With DFT (PBEsol), we obtain for the (11-20) surface of ordered InP$_{0.5}$As$_{0.5}$ (P3m1) (film thickness 4.2 Å) an ionization energy of 5.4 eV.

Calculations on a slab model of the (110) surface of ordered Cd$_{0.5}$Zn$_{0.5}$Te (ca. 9 Å thick, outermost tellurium exchanged for selenium) with HSE06@PBE yield an ionization energy of 5.9 eV.

With DFT (PBE), we obtain for the (010) surface of GaAlSe$_{3}$ (Cc) (film thickness 13.7 Å) an ionization energy of 6.0 eV.

Calculations on a freestanding sheet of ZrSnS$_{4}$ (P2/m) (1-layer slab) with DFT (PBEsol) yield an ionization energy of 6.5 eV.

Calculations on a slab model of the (100) surface of hafnium oxide (HfO$_{2}$) (ca. 9 Å thick, outermost hafnium exchanged for tin) with r2SCAN meta-GGA yield an ionization energy of 5.6 eV.

With r2SCAN meta-GGA, we obtain for the (010) surface of In$_{2}$AlP$_{2}$Sb (Imm2) (film thickness 10.6 Å) an ionization energy of 4.8 eV.

With PW91, we obtain for the (11-20) surface of ordered Hg$_{0.5}$Zn$_{0.5}$Te (R3m) (film thickness 8.9 Å) an ionization energy of 5.1 eV.

With HSE06 hybrid DFT, we obtain for the (100) surface of Li$_{3}$Cl$_{2}$I (I4/mmm) (film thickness 9.7 Å) (remark: doubtful: the cell's symmetry or starting geometry may have kept it from a lower structure) an ionization energy of 5.6 eV.

With DFT (PBEsol), we obtain for the (010) surface of Al3InP2Sb2 (Cm) (10.6 Å film) an ionization energy of 5.0 eV.

Experimentally, SnS2 (P-3m1) has an ionisation energy of 6.44 eV (single crystal, 300 K, slight surface contamination, possible band bending, XPS). With PBE0@PBE, we obtain for a sheet of 4H-SnS2 (P63mc) (1 layer) an ionization energy of 7.7 eV.

Calculations on the (11-20) surface of RbAsF6 (R-3) (11.7 Å film) with DFT (PBE) yield an ionization energy of 9.4 eV.

Measurements on InSb (F-43m) find an ionisation energy of 4.8 eV (sum of gap and electron affinity). Calculations on the (10-10) surface of wurtzite indium antimonide (film thickness 12.2 Å) with DFT (PBE) yield an ionization energy of 4.5 eV.